DFT results

We ran HSE06 hybrid DFT on the (11-20) surface of KCuTe [P-6m2] (19.7 Å film) and found that its computed direct band gap is 1.865 eV. We ran r2SCAN meta-GGA on Al$_4$Ir$_3$Pt [No. 123] and found that its average volume per atom is 13.7 A^3/atom. When a neutral Ge-on-Mg antisite in MgY2GeO6 [R-3] (40-atom cell) is calculated with DSH, the computed largest spacing between adjacent energy levels near the Fermi level is 4.804 eV and the computed energy separation between the highest filled and lowest empty states is 4.804 eV. When the (111) surface plane of BMn$_2$Rh$_6$ [No. 225] (film thickness 8.9 Å) is calculated with r2SCAN meta-GGA, the net magnetic moment μ is 1.01 μB/atom. When Hg incorporated on the Tl sublattice (HgTl) in HPd$_3$Tl [No. 221] (1 out of 7) is calculated with rMS-RPBEl (remark: doubtful: it includes the strain energy of another functional's geometry), the energy of substitution is 0.32 eV. We ran rev-vdW-DF2 on the (110) surface plane of Pb$_4$SSe$_4$Sn [No. 12] (film thickness 8.1 Å) and found that its computed direct band gap is 0.998 eV. When Sc incorporated on the Zr sublattice (ScZr) in B1 CZr (1 out of 16) is calculated with r2SCAN meta-GGA, the length of lattice vector a is 4.709 angstrom, the average distance from the dopant site to its 6 nearest neighbors is 2.368 angstrom and the ΔV$_{atom}$/V$_{atom}$ is -0.179 %. When a (0001) film of Hf2Se (about 12 Å thick, with Zr for the outermost Hf) is calculated with DFT-LDA, the work function φ is 4.42 eV. When a neutral Sn-site vacancy (VSn) in CrO$_2$Sn [No. 166] (28-atom host supercell) is calculated with r2SCAN meta-GGA, the near-Fermi-level density of states (DOS, window half-width ≈ 0.4 eV) is 0.154 states/eV per atom, the spin polarization near the Fermi level is 39.28 %, the total spin magnetic moment of the cell is 20.88 μB and the largest local spin magnetic moment μ$_{spin}$ is 2.628 μB. When a neutral Ca vacancy (next to 1 As, 3 Br and 2 P) in Ca4PAsBr2 [P2/m] (32-atom cell) is calculated with r2SCAN meta-GGA, the total spin magnetic moment of the cell is 2 μB and the largest local spin magnetic moment μ$_{spin}$ is 0.240 μB. We ran r2SCAN meta-GGA on the (010) surface plane of Ca$_2$RuSi$_2$ [No. 12] (film thickness 4.3 Å) and found that its work function φ is 2.39 eV. When a neutral In-site vacancy (VIn) in Hf$_3$In$_3$Rh$_2$ [No. 157] (48-atom host supercell) is calculated with rev-vdW-DF2, the near-Fermi-level density of states (DOS, window half-width ≈ 0.4 eV) is 0.488 states/eV per atom. We ran r2SCAN meta-GGA on Si incorporated on the C sublattice (SiC) (site 8 of 8) in C$_8$Ta$_5$Ti$_3$ [No. 160] (12.5% Si-doped) and found that its near-Fermi-level density of states (DOS, window half-width ≈ 0.4 eV) is 0.354 states/eV per atom. When Ba4ZnCuH12 [Cmmm] is calculated with OFR2, the near-Fermi-level density of states (DOS, window half-width ≈ 0.4 eV) is 0.132 states/eV per atom. When K2Na2HgAs2 [R-3m] is calculated with DFT (PBEsol), the computed direct band gap is 0.700 eV. We ran HSE06 hybrid DFT on the (100) surface plane of IrLaRhSb$_2$ [No. 129] (film thickness 6.8 Å) and found that its near-Fermi-level density of states (DOS, window half-width ≈ 0.2 eV) is 0.481 states/eV per atom.